DFT results

Al at the Σ = 9 (221)[1-10] symmetric tilt grain boundary in fcc Cu (substituting for Cu, 2.61 solute atoms per nm²) was studied in r²SCAN (remark: the solute's site lies off the boundary plane), where its shortest Al-Cu distance equals 2.51 Å, its Bader charge of the Al solute equals 1.68 e and its expansion normal to the boundary, relative to the clean one equals 0.04 Å.